First-principles data

* InSn (space group Pmmn), zinc incorporated on the indium sublattice (ZnIn), Zn doping level: 25%: DFT-r2SCAN density of states within about 0.4 eV of the Fermi level 0.458 states/eV per atom
* Ca$_3$Bi$_2$Sb (space group P6$_3$/mcm): DFT-PBEsol bulk modulus 37 GPa
* cadmium indate (CdIn$_2$O$_4$) (space group I4$_1$/amd), cobalt incorporated on the cadmium sublattice (CoCd), 1-in-4 replacement: DFT-PBEsol theoretical widest gap near the Fermi level 0.445 eV, theoretical gap between filled and empty levels 0.000 eV
* ordered In$_{0.25}$Ga$_{0.75}$ (space group I4/mmm), (100) face, 4.1 Å slab: optB88-vdW theoretical band gap 0.00 eV
* Hf$_2$TiTe$_6$ (space group P-3m1), iodine incorporated on the tellurium sublattice (ITe) (site 1 of 3), 1-in-24 replacement: r2SCAN+D3(BJ) density of states within about 0.4 eV of the Fermi level 0.361 states/eV per atom
* TiVSn$_2$Se$_8$ (space group P1), arsenic incorporated on the selenium sublattice (As$_{\mathrm{Se}}$) (site 6 of 8), 1-in-16 replacement: MACE-MPA-0 (machine-learned potential) (remark: doubtful: it includes the strain energy of another functional's geometry) substitution energy 0.94 eV
* La$_6$NbO$_{12}$ (space group R-3): DFT-HSE06 theoretical band gap 0.00 eV
* Al$_3$B$_2$P$_4$As (space group Cm), (010) face, 7.1 Å slab: HISS+SOC theoretical smallest direct gap 2.055 eV